Simulation summary

monoclinic Al₂Mo₂TaW₃ (No. 5)
functional: DFT-LDA
remark: doubtful: it includes the strain energy of another functional's geometry
formation enthalpy: -0.16 eV/atom

LiGeBiTe3 (P3m1)
functional: DFT-LDA
formation enthalpy: -0.37 eV/atom

hexagonal AsAuC₂Ti₄ (No. 187)
functional: SOGGA11
formation enthalpy: -0.95 eV/atom

rhombohedral Au₃InMg₄ (No. 166)
functional: mBEEF
formation enthalpy: -0.60 eV/atom

monoclinic AlGa₃Sb₄ (No. 8)
functional: GGA-PBEsol
formation enthalpy: -0.11 eV/atom

trigonal LaO₆SbZr (No. 149)
functional: WC
remark: doubtful: it includes the strain energy of another functional's geometry
formation enthalpy: -2.68 eV/atom

monoclinic CuS (copper monosulfide) (No. 12)
functional: WC
remark: doubtful: it includes the strain energy of another functional's geometry
formation enthalpy: -0.16 eV/atom
measured: CuS (hexagonal, P63/mmc): formation enthalpy = -53 kJ/mol

LiCuSe (P63/mmc)
functional: SevenNet-l3i5 (machine-learned potential)
formation enthalpy: -0.60 eV/atom

rhombohedral Fe₈MgV₃ (No. 160)
functional: MACE-MPA-0 (machine-learned potential)
formation enthalpy: 0.00 eV/atom

monoclinic CuNiPd₂Sn₄ (No. 12)
functional: AM05
remark: doubtful: it includes the strain energy of another functional's geometry
formation enthalpy: -0.27 eV/atom

TeAsI (C2)
functional: DFT-LDA
remark: doubtful: it includes the strain energy of another functional's geometry
formation enthalpy: -0.21 eV/atom

tetragonal AgCu (No. 123)
functional: HSE06 hybrid DFT
remark: doubtful: it includes the strain energy of another functional's geometry
formation enthalpy: 0.10 eV/atom

trigonal Ge₈Si₃Sn (No. 156)
functional: DFT-LDA
remark: doubtful: it includes the strain energy of another functional's geometry
formation enthalpy: 0.06 eV/atom

Mg4CdBeS6 (P2/m)
functional: HSE06 hybrid DFT
formation enthalpy: -1.21 eV/atom

cubic PtTa (No. 221)
functional: WC
formation enthalpy: -0.29 eV/atom

tetragonal Hg₄SSe₂Te (No. 121)
functional: PBEsol+D3(BJ)
remark: doubtful: it includes the strain energy of another functional's geometry
formation enthalpy: -0.15 eV/atom